At the r2SCAN with HSE06 band edges level, Mg substituting for Y in CaY2ZrO6 in R3 (3a position with (x, y, z) = (0, 0, 0.22)) shows a transition level above valence band (0/-1) of 1.43 eV and a transition level below conduction band (0/-1) of 4.81 eV.